Calculated properties

compound, symmetry, system, method, specific surface energy [J/m2]
monoclinic Li3InCl6, C2/m, (010) surface, r²SCAN+rVV10, 0.18